Simulation summary

[r2SCAN+rVV10] (101)-oriented alpha-cristobalite SiO2 with 4.9 Q3 Si-OH surface sites per nm², band of the bend of CH bonded to two C and Ru (the 2nd highest in wavenumber of 5 such; one mode per cell) at the reacting site before the step O-Ru(C5H5)* + H2O → O-Ru(OH)* + CpH (earlier: RuCp2 binds at O-H and loses Cp as CpH), cell covering 1.6 square nanometres (remark: such values missed their lab check in r2SCAN+rVV10): harm. freq. = 1257 cm⁻¹, ν̃_harm with H replaced by ²H = 986 cm⁻¹